Calculated properties

Crystal; Symmetry; Functional; Result
intermetallic Ba3Ir4Sn4; #217; DFT-r2SCAN; "unscreened plasma frequency 2.46 eV; root mean square (RMS) electron velocity on the Fermi surface 3.07 ×10⁵ m/s; product of electrical resistivity ρ and carrier mean free path λ 26.8 ×10⁻¹⁶ Ω m²"
intermetallic SrMgPt2Al; #119; DFT-r2SCAN; "unscreened plasma frequency 5.24 eV; root mean square (RMS) electron velocity on the Fermi surface 7.47 ×10⁵ m/s; product of electrical resistivity ρ and carrier mean free path λ 14.3 ×10⁻¹⁶ Ω m²; smallest principal plasma frequency 5.09 eV; ωp,max 5.53 eV; ρ0λ along the best axis 14.2 ×10⁻¹⁶ Ω m²"
intermetallic La3Pd5; #63; DFT-r2SCAN; "unscreened plasma frequency 2.82 eV; root mean square (RMS) electron velocity on the Fermi surface 3.86 ×10⁵ m/s; product of electrical resistivity ρ and carrier mean free path λ 25.4 ×10⁻¹⁶ Ω m²; smallest principal plasma frequency 2.75 eV; ωp,max 2.86 eV; ρ0λ along the best axis 24.5 ×10⁻¹⁶ Ω m²"
HfTiAsP; #164; DFT-r2SCAN; "unscreened plasma frequency 2.75 eV; root mean square (RMS) electron velocity on the Fermi surface 4.13 ×10⁵ m/s; product of electrical resistivity ρ and carrier mean free path λ 28.8 ×10⁻¹⁶ Ω m²; smallest principal plasma frequency 2.09 eV; ωp,max 3.03 eV; ρ0λ along the best axis 24.3 ×10⁻¹⁶ Ω m²"